{"formula": "rhombohedral HgInPSe", "sg": "R3m, No. 160", "xc": "hybrid DFT (HSE06)", "computed Eg^dir [eV]": 0.64}
{"formula": "tetragonal BeCu2S4Sn", "sg": "I-4, No. 82", "case": "temperature: 300", "xc": "Boltzmann equation in r2SCAN", "average κL (r2SCAN, 300 K) [W/(m·K)]": 6.7, "smallest principal value of the lattice thermal conductivity tensor at 300 K from the Boltzmann transport equation with r²SCAN [W/(m·K)]": 6.65, "max-to-min anisotropy ratio of the phonon thermal conductivity at 300 K from r²SCAN BTE calculations": 1.01, "r2SCAN BTE mode-averaged phonon linewidth normalized by frequency at 300 K [%]": 2.40, "fractional contribution of intermode tunnelling to κph at T = 300 K from the phonon Boltzmann equation in r2SCAN [%]": 2.00}
{"formula": "orthorhombic Na2O7TeU", "sg": "Ama2, No. 40", "xc": "derived from AMSET without the carriers' screening of phonons (r2SCAN's bands fitted to HSE06's, with spin-orbit coupling), and from the phonons' Boltzmann equation (r2SCAN)", "n-type zT_max at 900 K with κ_lat extrapolated from 300 K": 0.0239}
{"formula": "cubic Co7Ge6Sc4", "sg": "Im-3m, No. 229", "xc": "DFT (r2SCAN)", "crystallographic density Dx [g/cm^3]": 7.18, "decomposition energy ΔEd (compound minus competing phases) [meV atom⁻¹]": -27, "electronic DOS g(EF) [per eV per atom]": 0.30}
{"formula": "trigonal CoC6N6H3 (10-10)", "sg": "P-31m, No. 162", "case": "spin-restricted", "xc": "r2SCAN+rVV10", "surface energy [J/m2]": 0.36}
{"formula": "orthorhombic FHHgO", "sg": "P212121, No. 19", "xc": "strained cells' stresses (r2SCAN+rVV10)", "P-wave modulus M as provided to AMSET [GPa]": 65}
{"formula": "monoclinic As2Sc5", "sg": "C2/c, No. 15", "xc": "DFT (r2SCAN)", "net magnetic moment μ [Bohr magnetons per atom]": 0.21}
{"formula": "monoclinic CrNa2O4Rb", "sg": "P21/m, No. 11", "xc": "r2SCAN+U", "volume [Å³/atom]": 15.7}
{"formula": "monoclinic Al2InP3", "sg": "Cc, No. 9", "xc": "DFT (r2SCAN)", "electronic dielectric permittivity εel (r2SCAN meta-GGA)": 8.00}
{"formula": "cubic Rh2WZn", "sg": "Fm-3m, No. 225", "xc": "G0W0@r2SCAN", "inelastic lifetime τ of 2 eV electrons in the G0W0 approximation [fs]": 2.38, "λ_IMFP of electrons at an energy of 2 eV (G0W0) [nm]": 1.5, "λ_IMFP of electrons at an energy of 5 eV (G0W0) [nm]": 1.6, "τh at 2 eV (G₀W₀) [fs]": 7.0, "inelastic scattering length of holes at 2 eV in the G0W0 approximation [nm]": 2.3}
{"formula": "orthorhombic Au4Ga7Y3 (100)", "sg": "Immm, No. 71", "xc": "DFT (r2SCAN)", "surface energy [J/m2]": 1.09}
{"formula": "double perovskite MnNiO6Sc2", "xc": "r2SCAN+U", "maximum local moment m_max [μ_B]": 2.65, "saturation magnetization [T]": 0.59, "magnetic energy difference ΔE = E_other − EFM (lowest-energy other order) [meV per magnetic atom]": 1}
{"formula": "monoclinic NiPdSi2", "sg": "P21/m, No. 11", "xc": "anisotropic Eliashberg theory in r2SCAN", "r2SCAN superconducting critical temperature from the anisotropic Eliashberg equations with any spin–orbit coupling (SOC) correction applied [K]": 0.1}
{"formula": "tetragonal Cl2Tl", "sg": "I41/a, No. 88", "xc": "HSEsol", "electronic dielectric constant": 3.49, "min. optical phonon freq. (Γ point) [1/cm]": 25, "maximum zone-center phonon frequency with LO-TO splitting [1/cm]": 306}
{"formula": "orthorhombic As2O6S (001)", "sg": "P21212, No. 18", "xc": "r2SCAN+D4", "ionization potential (IP) [eV]": 7.42}
{"formula": "orthorhombic Ba2O3Sr (010)", "sg": "Immm, No. 71", "xc": "r2SCAN+rVV10", "surface energy [J/m2]": 0.59}